Crystal; Space group; System; Theory; Remark; Result
Ca2PtNiN; P4/mmm; neutral Ca-on-Pt antisite, 30-atom cell; r2SCAN; -; density of states within about 0.4 eV of the Fermi level 0.441 states/eV per atom
ScPt3Al2; P63/mmc; (10-10)-oriented surface, 7.4 Å film; r2SCAN+SOC; -; density of states within about 0.2 eV of the Fermi level 0.631 states/eV per atom
InSnSb; R3m; (11-20)-oriented surface, 8.5 Å film; LDA; -; work function 4.5 eV
Au6Ag2Ge; Cmmm; (010)-oriented surface, 7.0 Å film; EV93; -; density of states within about 0.2 eV of the Fermi level 0.367 states/eV per atom
Pb4SnSTe4; Cm; -; LDA; doubtful; mean electron mass 0.11 m_e
Co2ZnSi; P4/mmm; (110)-oriented surface, 7.6 Å film; r2SCAN+rVV10; -; surface energy 2.4 J/m2
LaAuS2; Pc; As incorporated on the S sublattice (next to 2 Au), 1 in 16; r2SCAN; doubtful: this method may have relaxed the cell to another structure than the given one; substitution energy 1.8 eV
CaIr2RhAl4; R-3m; (10-10)-oriented surface, 6.1 Å film; PET-OMat-S (machine-learned potential); -; surface energy 1.4 J/m2
Be3CuSe2Te2; C2; -; vdW-DF-cx; -; computed band gap 0.0 eV
Ca4Se3; R-3m; -; PET-OMAD-S (machine-learned potential); -; volume 28 Å³/atom
K2PtIBr3; Amm2; -; PBEsol; -; "shear modulus (Hill average) 6.35 GPa; Young's modulus (Hill average) 16.11 GPa; highest zone-centre vibration of the computed cell 234.1 cm⁻¹; energy of mixing from K2PtBr4 and K2PtI4 in the P4/mmm structure 1.360 meV/atom; Poisson's ratio (Hill average) 0.268; longitudinal speed of sound in a polycrystal 2.145 km/s"
In4Ga4P3As5; Pm; C incorporated on the As sublattice (site 3 of 5), 1 in 10; HSE06; doubtful; substitution energy 3.3 eV
Sr2CuSi; R3m; neutral Sr vacancy (site 2 of 2), 28-atom cell, from the pure elements; PBEsol; -; defect formation energy 2.2 eV
K2CuBr3; Pnma; I substituting for Br (site 1 of 3), 1 in 24; HSE06; doubtful: it includes the strain energy of another functional's geometry; substitution energy 0.5 eV
Ta2W3Mo3; Pmm2; -; HSE03; -; density of states within about 0.4 eV of the Fermi level 0.395 states/eV per atom
Ti3GaC; Pm-3m; neutral C vacancy, 40-atom cell; r2SCAN; -; "mean outward shift of the defect site's first shell of neighbours -0.054 Å; largest shift of a host atom 0.054 Å"